Compound  Symmetry  Case  Theory  Remark  Result
orthorhombic Ag2HgSiTe4  Pmn2_1  -  r2SCAN+D3(BJ)  doubtful: it includes the strain energy of another functional's geometry  E_form -0.11 eV per atom
Cd3Mn3Se4Te2  P3m1  on the lattice of Mg3Mn3Se4Te2  HLE17  -  net magnetization 1.25 Bohr magnetons per atom
tetragonal NbSn2  I4/mcm  -  r2SCAN  -  density of states within about 0.2 eV of the Fermi energy 0.581 states/eV per atom
rhombohedral Mg4PdAg2  R-3m  -  r2SCAN  -  mean atomic volume 19.1 Å³/atom
rhombohedral MnPtO3  R-3  -  r2SCAN  -  mean atomic volume 11.3 Å³/atom
tetragonal Ca2LaY  P4mm  -  HSE06  -  E_form 0.04 eV per atom
In4AlP5  I-4  -  PBEsol  -  B0 71 GPa
trigonal AcF2I  P-3m1  -1.6% uniaxial strain along [1-100]  r2SCAN+rVV10  -  strain energy 1.794 meV atom⁻¹; uniaxial tensile stress (negative in compression) -1.518 GPa
tetragonal AgMn2InTe4  I-42m  -0.75% biaxial strain in the (001) plane  MS0  -  highest spin magnetic moment among all atomic sites 4.335 μ_B; strain energy 0.980 meV atom⁻¹; direction-averaged in-plane stress σip (positive for tension) -0.214 GPa
hexagonal SrIn5  P6/mmm  +3.38% shear strain between [11-20] and [0001]  r2SCAN  -  theoretical bandgap 0.00 eV
KInW2O8  P-3m1  -  PET-OMat-S (machine-learned potential)  -  B0 30 GPa
trigonal ordered Mg0.5Zn0.5S0.25Se0.75  P3m1  -  PBEsol  -  E_form -0.95 eV per atom